Simulation summary

With DFT-HSE06, we obtain for an AsGaIn≡As• centre near the interface of Al2O3 on As-terminated In0.5Ga0.5As(001) (1.3 Å into the In0.5Ga0.5As from interface 1, the upper As-terminated (001) face of In0.5Ga0.5As against Al2O3, total charge 0, reaction: As-H + HF → As-F + H2) (remark: one path at one site in one model; an end point may not be fully relaxed; not checked against measurements) a FS energy vs. lone neutral passivated center and HF(g) of 0.40 eV and an energy of the separated products relative to the separated reactants of 0.17 eV.
With DFT-HSE06, we obtain for an interfacial Si dangling bond (O₂Si back-bonds) at the Si(110)/SiO2 interface (1.4 Å into the amorphous SiO2 from interface 1, total charge 0, reaction: Si-H + HF → Si-F + H2) (remark: one path at one site in one model; the products have a lower arrangement; not checked against measurements) a FS energy vs. lone neutral passivated center and HF(g) of -0.72 eV.
With DFT-HSE06, we obtain for Si dangling bond back-bonded to two Si and one O near the interface of the HfO2/SiO2/Si(001) stack (0.5 Å into the Si from interface 4, the lower (001) face of Si against SiO2, total charge 0, reaction: among the atoms of Si-H + HF, a step that breaks Si-H, O-H and Hf-F and forms Si-F, Hf-H and H-H) (remark: one path at one site in one model; not checked against measurements) a FS energy vs. lone neutral passivated center and HF(g) of -1.30 eV and an energy of the separated products relative to the separated reactants of -1.17 eV.
With DFT-r2SCAN, we obtain for a Ga dangling bond back-bonded to three N atoms near the interface of SiO2 on the polar faces of GaN (0.7 Å into the GaN from interface 1, the Ga face, (0001), of GaN against SiO2, total charge 0, reaction: Ga-H + HF → Ga-F + H2) (remark: one path at one site in one model; the H2 is bound to the site; an end point may not be fully relaxed; the path dips below its end; not checked against measurements) a FS energy vs. lone neutral passivated center and HF(g) of -0.88 eV.